Simulation summary

With PBEsol, we obtain for Hf3Zr3CoSb2 in P-62m a formation enthalpy of -0.62 eV atom⁻¹. Calculations on Ag₅Cu₄ in Fmmm with r2SCAN+D4 (remark: doubtful: it includes the strain energy of another functional's geometry) yield a formation enthalpy of 0.05 eV atom⁻¹. Calculations on Co₃NiPd₄ in P-6m2 with OFR2 yield a formation enthalpy of 0.08 eV atom⁻¹. With WC, we obtain for La₂Mg₄PdPt in Amm2 (remark: doubtful: it includes the strain energy of another functional's geometry) a formation enthalpy of -0.59 eV atom⁻¹. Calculations on CsMgTe₂Tl in C2/m with optPBE-vdW (remark: doubtful: it includes the strain energy of another functional's geometry) yield a formation enthalpy of -0.84 eV atom⁻¹. Calculations on Ba3SnN in P63/mmc with rev-vdW-DF2 (remark: doubtful: it includes the strain energy of another functional's geometry) yield a formation enthalpy of -0.67 eV atom⁻¹. Calculations on NaSmSe2 in R-3m with PBEsol yield a formation enthalpy of -1.54 eV atom⁻¹. With PBEsol, we obtain for Al₄AsGa₃InSb₇ in P1 a formation enthalpy of -0.12 eV atom⁻¹. Calculations on In₄SSe in C2/m with PBEsol yield a formation enthalpy of -0.30 eV atom⁻¹. With r2SCAN+SOC, we obtain for TaTi₃V₆W₂ in R3m (remark: doubtful: it includes the strain energy of another functional's geometry) a formation enthalpy of 0.00 eV atom⁻¹. Calculations on Pd5Te in C2/m with r2SCAN+rVV10 (remark: doubtful: it includes the strain energy of another functional's geometry) yield a formation enthalpy of -0.22 eV atom⁻¹. With vdW-DF-C09, we obtain for MoNi₅ in Cmmm (remark: doubtful: it includes the strain energy of another functional's geometry) a formation enthalpy of -0.08 eV atom⁻¹. With r2SCAN, we obtain for AlGa₃S₂Se₃ in Cm a formation enthalpy of -0.63 eV atom⁻¹. With r2SCAN+D3(BJ), we obtain for S₃Se₉Ta₄ in Pm a formation enthalpy of -0.82 eV atom⁻¹. With MACE-MPA-0 (machine-learned potential), we obtain for CoCu₄NiPt in C2/c a formation enthalpy of 0.01 eV atom⁻¹. Calculations on Au₅Sc in P-62m with r2SCAN yield a formation enthalpy of -0.42 eV atom⁻¹.